First-principles data

At the HSE06 level, a Fe substitutional on Si in α-quartz SiO2 (charge -1, spin 5/2, about C2 symmetry, nucleus: O with 1 Si at 1.58 Å and 1 Fe at 1.83 Å, 1.83 Å from the atom with the most spin, mean of 2 alike) shows a net p spin on the atom (in its PAW sphere) of 0.122 electrons.
According to HSE06, the nitrogen-on-oxygen substitutional defect in amorphous indium-gallium-zinc oxide (In:Ga:Zn molar ratio of 1:1:4) (O site, d(O–Zn) = 1.97, 1.97 Å and d(O–In) = 2.08, 2.48 Å in the pristine structure) (remark: a learned potential made the glass; not checked against measurements, and a related check on crystals missed; one site in one model) has a reaction energy of filling the O vacancy (negative if favourable) (from ½N2, charge 0 when empty and -1 when filled, Fermi level at the conduction band minimum) of 1.05 eV and a reaction energy of filling the O vacancy (negative if favourable) (from ½N2, charge +2 when empty and -1 when filled, Fermi level at the conduction band minimum) of 0.72 eV.
According to harmonic transition-state theory on optB88-vdW//rev-vdW-DF2, Si3H8(ads) → SiH3SiHSiH3(ads) + H(ads) on Si-terminated NiSi2(111) (remark: the same calculation in rev-vdW-DF2 missed its lab check on barriers) has a log10 of the forward rate constant in s⁻¹ (200 °C) of 7.4, a log10 of the forward rate constant in s⁻¹ (300 °C) of 8.3, a log10 of the forward rate constant in s⁻¹ (400 °C) of 8.9, a log10 of the backward rate constant in s⁻¹ (300 °C, per site at unit coverages) of 2.0 and a log10 of the reaction probability per collision from the gas (300 °C) of -3.0.
According to r²SCAN, the Σ27 (115)[1-10] symmetric tilt grain boundary in CsCl-type NiAl has a radius of the largest interstitial hole, to the nearest nucleus of 2.03 Å.
According to r2SCAN+rVV10, the reaction HfCl4 → HfCl3* + Cl* on bare a-HfO2 (1.19 nm² surface unit cell) (remark: this method missed its lab check on barriers; an unconfirmed saddle; one patch of a glass that a learned potential made; other bonds change too; the adsorbed molecule has a nearly broken bond) has an activation barrier (from the adsorbed state) of 0.03 eV.
According to LDA, perovskite SrTiO3 with 1 Sc_Ti and 1 Nb_Ti substitutions in 8 formula units (minimum-energy arrangement among those tried, cell and ions relaxed to zero stress, Cm, pseudocubic directions a ≤ b ≤ c, single-domain state, fixed cell, 0 K) (remark: the same calculation in r2SCAN+rVV10 missed its lab check; a very soft mode makes the permittivity uncertain along one axis; functionals disagree over twofold along one direction; functionals give different space groups; the cell is polar, so this may be a frozen ferroelectric's response; omits the quantum motion that keeps real SrTiO3 non-polar) has a lowest principal static permittivity of 108, a middle principal static permittivity of 339 and a highest principal static permittivity of 2200.
According to r2SCAN-D4//ωB97X-D3(BJ), the gas-phase DEA pathway from Sn(OAc)2 to the fragment anion OAc⁻ and its neutral counterpart Sn(OAc) (remark: not checked against measurements) has a thermochemical threshold energy at 0 K of 1.03 eV.
According to HSE06 ΔSCF on r2SCAN+rVV10 geometries, a C atom (in C2H5O; bonded to 2 H, O and C) of reacted Si(OEt)4 (split into C6H15O3Si (on O and Zn) and C2H5O (on Zn)) on bare a-InGaZnO4 (surface coverage 0.86 nm⁻²) (remark: not checked against measurements; one small patch, and a learned potential made the glass; other products may be lower) has a core-level C 1s binding-energy shift (relative to C bonded to 2 H, O and C in gaseous Si(OEt)4) of -0.11 eV.
According to r2SCAN with spin–orbit coupling + Boltzmann transport with a constant mean free path, Y5Si3 (space group P63/mcm) (r2SCAN structure) (remark: the same calculation in r2SCAN missed its lab check) has an ordinary weak-field Hall coefficient at 295 K (negative if electron-like) (field along a) of -9.61 ×10⁻¹⁰ m³/C, an ordinary weak-field Hall coefficient at 295 K (negative if electron-like) (field along c) of -32.0 ×10⁻¹⁰ m³/C and an ordinary weak-field Hall coefficient at 295 K (negative if electron-like) (averaged over directions) of -17.1 ×10⁻¹⁰ m³/C.
At the binary-encounter-Bethe (BEB) theory on Hartree-Fock orbitals with an ωB97M-V threshold level, gaseous MoO2(acac) (name: (acetylacetonato)dioxomolybdenum) (remark: not checked against measurements; Hartree-Fock's electronic state may differ from DFT's) shows a peak total electron-impact ionization cross section of 19.1 Å² and an electron energy at the peak of the ionization cross section of 90 eV.
At the r2SCAN with HSE06 band edges level, In on Si's site in beta-Si3N4 (space group P63/m) (with the pure elements as reservoirs) (remark: not converged with the cell's size; not checked against measurements) shows a formation energy with Fermi level in mid gap of 4.00 eV and a most stable charge with Fermi level in mid gap of -1 e.
According to RPBE, interstitial Si in RuSi (space group Pm-3m) (remark: not checked against measurements) has an effective formation energy (stoichiometric crystal at 300 °C) of 5.68 eV.
According to r2SCAN on r2SCAN+rVV10 geometries, a Cl atom (bonded to Si, and to Rh of the surface) of intact adsorbed SiMe3Cl on clean Rh(111) surface (surface coverage 1.01 nm⁻²) (remark: at best metastable, as a reacted form is lower) has a Bader charge of Cl (ground state) of -0.71 e, a Bader charge of Cl (with the core hole, counting its charge) of -0.11 e and an adsorbate's gain of Bader electrons with the core hole (which overstates the charge transfer) of 0.37.
At the transition-state theory on ωB97M(2)//PBE0-D3(BJ) level, the gas-phase reaction InH2(OEt) → InH + EtOH (remark: not checked against measurements) shows a log10 of the high-pressure rate constant in s⁻¹ (200 °C) of -7.5, a log10 of the high-pressure rate constant in s⁻¹ (300 °C) of -3.9 and a log10 of the high-pressure rate constant in s⁻¹ (400 °C) of -1.3.
According to DD-r2SCAN, interstitial Mo in Si (most stable geometry for each charge state) has a relaxation volume (charge 0) of 3.0 Å³, a slope of the formation energy with tensile biaxial strain in the (001) plane (charge 0) of -24 meV/% and a slope of the formation energy with tensile strain under uniaxial stress along [110] (charge 0) of -11 meV/%.
According to rev-vdW-DF2, the surface reaction CF2O_ads → CF2_ads + O_ads on single-crystal Mo(110) (remark: this method missed its lab check) has an activation barrier from the adsorbed reactant of 0.12 eV and an energy of the transition state relative to the gas-phase reactant of -1.30 eV.